DFT results

PbVTeO6 [No. 163] by r²SCAN → calculated smallest valence-to-conduction band separation at the same k-point 0.90 eV, calculated band gap in the presence of spin-orbit coupling 0.83 eV
CsKIBr [No. 160] by r2SCAN+rVV10 → E_f -1.85 eV per atom
NH4PdCl3 [No. 115] by r²SCAN → valence-band hole effective mass within the ab plane 0.44 mₑ, c-axis hole effective mass 0.15 mₑ
Pt15AgZn4 [No. 123] by r²SCAN → absorption cross section per unit volume of a small sphere in water from 400 to 700 nm 15 μm²/μm³, absorption cross section per unit volume of a small sphere in water from 700 to 1350 nm 3.2 μm²/μm³
Tl4As [No. 125] by r2SCAN+rVV10 → minimum thallium–arsenic bond distance d_min 3.05 Å
Ca2MnV2O8·2H2O [No. 2] by HSE06 → calculated band gap E_g 3.51 eV
V3NiPt4 [No. 47] by r²SCAN → relative change in magnetic moment per unit volumetric strain, (dM/M)/(dV/V) 3.33, bulk modulus of elasticity 218 GPa
Tl2ErInI6 [No. 146] by r2SCAN+rVV10 → in-plane electron effective mass m*_ab 2.1 mₑ, effective electron mass in the c direction 1.1 mₑ